DFT results

Compound; Space group; Case; Method; Result; experimental value
Co2Ge3O8; C2/m; (100) surface, 9.5 Å film; HSE06 hybrid DFT; computed bandgap energy 3.68 eV; -
Hf₃Zr₂S₈Te₂; -; two-dimensional (2D) nanosheet; HISS; "computed largest E_g near the Fermi energy 0.887 eV; computed HOMO-LUMO energy gap ΔE_HL 0.887 eV"; -
Ta₄IrCo; P4/mcc; neutral cobalt-on-iridium antisite, 24-atom supercell, elemental reference states; PET-OMat-S (machine-learned potential); E_form 0.47 eV; -
Ta₂W₂VC₅; I4/mmm; (110)-oriented surface, 4.4 Å thick layer; r2SCAN meta-GGA; density of electronic states g(E) within roughly 0.2 eV on either side of the Fermi level 0.584 states/eV per atom; -
Pd5Ni7; Cmmm; -; DFT (PBEsol); computed bandgap energy 0.00 eV; -
CaZr₄Zn₅; P4/mmm; -; DFT (PBEsol); "density of electronic states g(E) within roughly 0.2 eV on either side of the Fermi level 0.484 states/eV per atom; G_VRH 41.92 GPa; modulus of elasticity (Hill average) 109.3 GPa; C11 121.3 GPa; C12 78.30 GPa; C13 76.62 GPa"; -
SrH₄N₂; I4₁/amd; -; DFT (PBEsol); formation enthalpy -0.65 eV per atom; formation enthalpy -83.2 kcal/mol (298 K)
Co4InS8; F-43m; neutral In-on-S antisite (4-fold site), 26-atom cell; r2SCAN meta-GGA; density of electronic states g(E) within roughly 0.4 eV on either side of the Fermi level 0.345 states/eV per atom; -